Simulation summary

With LAK on r²SCAN geometries, we obtain for an O atom (bonded to 1 In, 1 Ga and 1 Zn; 3.28 Å from the defect) at an O vacancy holding one H (charge -1; as H on metal; the missing O was bonded to 1 In, 1 Ga and 2 Zn; nearest metals Zn at 1.6 Å, Zn at 1.9 Å, Ga at 2.2 Å, In at 2.6 Å and Ga at 3.0 Å) in a-InGaZnO4 obtained at a quenching rate of 3 K ps⁻¹ (remark: such values missed their lab check; a learned potential made the glass; metals trap two of the electrons, and in HSE06 such forms are almost never as stable as charge +1) a ¹⁷O NMR quadrupolar coupling parameter C_Q of 3.25 MHz.

With r²SCAN with semicore states, we obtain for an O atom (bonded to 2 In, 1 Ga and 1 Zn at 1.85 to 2.46 Å) in amorphous In-Ga-Zn oxide (In:Ga:Zn = 2:1:1) (defect-free, quenched sample 6) (remark: such values missed their lab check; a learned potential made the glass) a ¹⁷O NMR quadrupolar coupling parameter C_Q of -2.06 MHz.